| crystal | symmetry | case | method | remark | result |
|---|---|---|---|---|---|
| hydroxylated monoclinic HfO₂(001) surface with a bridging OH density of 7.6 nm⁻² | - | reaction O-H* + Ti(OiPr)4 → O-Ti(OiPr)3* + iPrOH (first ligand exchange), 1.06 nm² surface cell | RPBE//r²SCAN+rVV10 | r2SCAN+rVV10 missed its lab check on barriers; a lower path may exist | overall energy barrier including desorption (largest rise from any state to a later one) 1.79 eV |
| Si(111), with one H on each top Si atom, after replacing 7.8 H per nm² by I | - | 1.15 nm² cell | rev-vdW-DF2//r²SCAN+rVV10 | r2SCAN+rVV10 missed its lab check on level shifts | shift of the vacuum level from the unmodified surface, relative to the potential deep in the slab 0.27 eV |
| ZnO | - | H-H pair (Hᵢ–Hᵢ), charge 0, C3v symmetry, atom: the other of the defect's two H, with 1 H as neighbours | DFT-r2SCAN | - | largest wavenumber from the one-atom partial Hessian (rest of the lattice frozen) 3085 1/cm; Einstein wavenumber along the intermediate principal axis (all other atoms fixed) 579 1/cm; Einstein-oscillator wavenumber ν̃_E for one atom vibrating along its axis of smallest force constant in an otherwise rigid lattice 575 1/cm |
| O interstitial defect in amorphous InGaZnO₄, cooling rate = 3 K/ps | - | at a site where it rests at charge 0 as a peroxide ion, with O bonded to Ga at 2.06 Å, In at 2.37 Å, In at 2.44 Å, and O bonded to Ga at 1.86 Å, In at 2.44 Å, Fermi level at the conduction band minimum, against ½O2 | DD-PBE0 | a learned potential made the glass; not checked against measurements, and a related check on crystals missed; one site in one model | defect formation energy, q = -2 -1.81 eV |
| gas-phase EI fragmentation pathway AlH₂(PH₃) + e⁻ → AlH(PH₃) + H⁺ + 2e⁻ | - | - | B2GP-PLYP-D3(BJ)//ωB97X-D3(BJ) | not checked against measurements | thermochemical reaction threshold ΔE(0 K) 15.94 eV |
| a-SiO₂ with an OH site density of 4.1 sites/nm² | - | reaction MoOF4 → MoOF3* + F* (opening one of the surface's Si-O bonds), 1.45 nm² supercell, gas pressure 10 Pa | transition-state theory on rev-vdW-DF2//r²SCAN+rVV10 | this method missed its lab check on sticking probabilities; one patch of a glass that a learned potential made; the slab has a lower form; with estimated vibrations | log10(k/s⁻¹) from the adsorbed state at 250 °C 5.4 |
| cubic NiSi₂ | Fm-3m, no. 225 | freestanding 0.62-nm-thick (111)-oriented thin film, 6 atomic layers, Si termination top and bottom, bulk-truncated d12(Si–Ni) = 0.78 Å, ordered N adatoms (8 nm⁻²) on the top face only | PBEsol on rescaled r²SCAN geometries | this method missed its lab check on elements' work functions | average work function of the top and bottom surfaces 5.64 eV |
| cubic Fe | Im-3m, no. 229 | N interstitial at the 1/2⟨111⟩ edge dislocation, b = 1/2⟨111⟩, line direction ⟨112⟩, slip plane (110), defect spacing of 7.0 Å along the line | RPBE | functionals differ widely in iron | Hirshfeld-projected atomic moment of nitrogen at the dislocation core 0.04 μ_B |
| cubic In₂O₃ (Ia-3) doped with 1.9×10²¹ cm⁻³ H (4.17% of the O sites) | - | neutral dopants in a periodic supercell, undoped r2SCAN lattice parameters, without SOC | TASK on r²SCAN geometries | not checked against measurements | dopant-induced VB edge shift (host-core reference) -0.048 eV; Bloch character retained by the valence band edge 94 %; VBM weight on H 0.3 %; dopant-induced CB edge shift (host-core reference) 0.291 eV; Bloch character retained by the conduction band edge 90 %; CBM weight on H 4.2 % |
| gas-phase dissociative ionization e⁻ + CH3C≡CH → C2H⁺ + CH3 + 2 e⁻ | - | parent molecule: propyne | ωB97M-V//ωB97X-D3(BJ) | - | thermochemical reaction threshold ΔE(0 K) 17.01 eV |
| SiH₂ adsorbed on the Ir(111)(2×2)-O surface with O in fcc hollows at 1/4 ML | - | molecular adsorption, coverage 0.98 nm⁻² | r²SCAN+rVV10 | at best metastable, as a reacted form is lower in r2SCAN+rVV10; a bond of the surface opens | shortest adsorbate–surface Si–Ir distance 2.35 angstrom; shortest adsorbate–surface Si–O distance 1.70 angstrom; largest change in Si–H bond distance upon adsorption -0.036 angstrom |
| amorphous multicomponent oxide with In, Ga and Zn cations in a mole ratio of 2:1:2 | - | O atom (bonded to 2 Ga and 1 Zn; 2.57 Å from the defect) at interstitial H (charge -1; as a hydroxyl; nearest metals Zn at 2.5 Å, In at 2.7 Å, Ga at 2.7 Å, Ga at 2.9 Å and Ga at 3.0 Å) | DFT-r2SCAN | such values missed their lab check; a learned potential made the glass; it may ionize in a larger cell; metals trap two of the electrons, and in HSE06 such forms are almost never as stable as charge +1; includes a lasting rearrangement of the glass | oxygen-17 quadrupolar coupling C_Q 4.79 MHz; quadrupolar asymmetry parameter ηQ 0.77 |
| orthorhombic PtSi | Pnma, no. 62 | Cl substituting for Pt in an off-center position | LAK + defect scattering theory | not checked against measurements; the crystal distorts easily, so it may depend on the cell; may depend on the cell's size; another form has nearly the same energy | direction-averaged residual resistivity per atomic percent in the dilute limit 52.5 μΩ cm per at.% |
| parallel-oriented WS₂ bilayer during a lateral shift of its top layer from AbA BcB to AbA CaC stacking | - | stacking listed bottom to top, anions in uppercase | rev-vdW-DF2 | not checked against measurements; sensitive to the choice of valence shells | interlayer adhesion energy 22.25 meV/Å^2; sliding energy barrier 15.34 meV per unit cell; sliding energy barrier per unit area 1.762 meV/Å^2; interlayer shear strength 488 MPa |
| wurtzite GaN | P63mc | Ru on Ga's site, in its lowest form at each charge | DFT-r2SCAN | the spin is unsure; not checked against measurements | algebraically smallest eigenvalue of Pij, the elastic dipole tensor, in the -1 charge state with EF at the valence-band edge (positive if the crystal expands) 6.3 eV; middle eigenvalue of the elastic dipole tensor, charge state -1, EF at the valence band maximum (positive for lattice expansion) 7.8 eV; largest elastic dipole eigenvalue at charge -1, Fermi energy at the valence-band maximum (positive if the lattice expands) 11.4 eV |
| amorphous phase of Si₂N₂O | - | reaction Si-O + NH3 → Si-NH2 + H-O of one molecule with one Si-O bond, arithmetic mean across 3 typical bonds | PBE0-D3(BJ) on r²SCAN+rVV10 geometries | barely checked against measurements; a learned potential made the glass; probably about 0.2 eV too low, to judge by coupled cluster on molecules; at some sites the attacked bond doesn't fully break; at some sites a higher saddle may lie on the way | transition-state energy relative to the gas-phase molecule and pristine glass 2.85 eV |